First-principles data

When a free-standing 2D crystal of HfZrS2Se2 is calculated with HSE06@PBE (remark: doubtful), the conduction band minimum below the vacuum level is 4.73 eV.

When Ruddlesden–Popper Sr3Ti2O7 (I4/mmm) is calculated with HSE06, the theoretical smallest valence-to-conduction band gap at the same k-point is 3.703 eV.